{"compound": "Be3ZnTe4", "space_group": "I-42m", "system": "(110)-oriented surface", "method": "r2SCAN", "surface energy [J/m2]": 0.40}
{"compound": "SbAsSe3", "space_group": "R3m", "system": "(11-20)-oriented surface", "method": "r2SCAN+rVV10", "surface energy [J/m2]": 0.41}
{"compound": "Ti2AgLaO6", "space_group": "Pc", "system": "(11-1)-oriented surface", "method": "r2SCAN", "surface energy [J/m2]": 1.17}
{"compound": "MgBe4S5", "space_group": "P21", "system": "(102) surface", "method": "r2SCAN+rVV10", "surface energy [J/m2]": 0.72}
{"compound": "PbSn3Te4", "space_group": "Pm-3m", "system": "(100) surface", "method": "r2SCAN+rVV10", "surface energy [J/m2]": 0.34}
{"compound": "Na2PdSn", "space_group": "F-43m", "system": "(311) surface", "method": "r2SCAN", "remark": "perhaps lowered by a distortion", "surface energy [J/m2]": 0.39}
{"compound": "CuCaP", "space_group": "P6_3/mmc", "system": "(0001)-oriented surface", "method": "r2SCAN+rVV10", "surface energy [J/m2]": 1.39}
{"compound": "Au5Li3S4", "space_group": "R-3m", "system": "(11-20)-oriented surface", "method": "r2SCAN", "surface energy [J/m2]": 0.39}
{"compound": "NaKSb2Se2S2", "space_group": "P1", "system": "(100)-oriented surface", "method": "r2SCAN+rVV10", "remark": "may be polar", "surface energy [J/m2]": 0.26}
{"compound": "Zr3Ru2CuIn3", "space_group": "P-62m", "system": "(30-31) surface", "method": "r2SCAN", "surface energy [J/m2]": 1.63}
{"compound": "VMgN2", "space_group": "P2/c", "system": "(10-1)-oriented surface", "method": "r2SCAN", "surface energy [J/m2]": 1.11}
{"compound": "Y4Sb3O16As", "space_group": "C2", "system": "(110)-oriented surface", "method": "r2SCAN", "surface energy [J/m2]": 1.29}
{"compound": "InSn2Cl5", "space_group": "I4/mcm", "system": "(100) surface", "method": "r2SCAN+rVV10", "surface energy [J/m2]": 0.25}
{"compound": "SiTe4", "space_group": "P-4", "system": "(110)-oriented surface", "method": "r2SCAN+rVV10", "surface energy [J/m2]": 0.20}
{"compound": "Sb2TeSe2", "space_group": "Pnma", "system": "(010)-oriented surface", "method": "r2SCAN+rVV10", "surface energy [J/m2]": 0.22}
{"compound": "WBeN2", "space_group": "P6_3mc", "system": "(10-11)-oriented surface", "method": "r2SCAN+rVV10", "remark": "may be polar", "surface energy [J/m2]": 3.04}
{"compound": "Tl2NiMnO6", "space_group": "P21/c", "system": "(11-2) surface", "method": "r2SCAN+U", "surface energy [J/m2]": 1.16}
{"compound": "OF2", "space_group": "Aea2", "system": "(031)-oriented surface", "method": "r2SCAN+rVV10", "surface energy [J/m2]": 0.09}
{"compound": "Ti2ScB6", "space_group": "P6/mmm", "system": "(10-13)-oriented surface", "method": "r2SCAN", "surface energy [J/m2]": 3.02}
{"compound": "V2Nb2C3", "space_group": "C2/m", "system": "(31-1)-oriented surface", "method": "r2SCAN", "surface energy [J/m2]": 2.02}
{"compound": "NiCo", "space_group": "Pmma", "system": "(011)-oriented surface", "method": "r2SCAN", "surface energy [J/m2]": 2.41}
{"compound": "Cu5K3Se5", "space_group": "C222_1", "system": "(021)-oriented surface", "method": "r2SCAN+rVV10", "remark": "perhaps lowered by a distortion", "surface energy [J/m2]": 0.36}
{"compound": "ScTa2C3", "space_group": "Immm", "system": "(130) surface", "method": "r2SCAN", "surface energy [J/m2]": 1.64}
{"compound": "AuIr9Zr10Ge2Sb8", "space_group": "Cm", "system": "(010)-oriented surface", "method": "r2SCAN+rVV10", "remark": "may be polar", "surface energy [J/m2]": 1.97}
{"compound": "Sn3GaInMg3Sb8", "space_group": "P-4", "system": "(112)-oriented surface", "method": "r2SCAN", "surface energy [J/m2]": 0.52}
{"compound": "AlWB", "space_group": "Cmcm", "system": "(010)-oriented surface", "method": "r2SCAN", "surface energy [J/m2]": 2.13}
{"compound": "LiNaGeP2", "space_group": "P2/m", "system": "(11-1)-oriented surface", "method": "r2SCAN", "surface energy [J/m2]": 0.40}
{"compound": "BiNdTe", "space_group": "P4/nmm", "system": "(110)-oriented surface", "method": "r2SCAN+rVV10", "surface energy [J/m2]": 0.72}
{"compound": "tetragonal GeS2", "space_group": "I-42d", "system": "(100)-oriented surface", "method": "r2SCAN+rVV10", "surface energy [J/m2]": 0.69}
{"compound": "Ag3Mn", "space_group": "I4/mmm", "system": "(001)-oriented surface", "method": "r2SCAN", "surface energy [J/m2]": 1.17}
{"compound": "InZnCsAs2", "space_group": "C2/m", "system": "(201)-oriented surface", "method": "r2SCAN+rVV10", "surface energy [J/m2]": 0.45}
{"compound": "WTa3S8", "space_group": "Imm2", "system": "(010)-oriented surface", "method": "r2SCAN+rVV10", "surface energy [J/m2]": 0.20}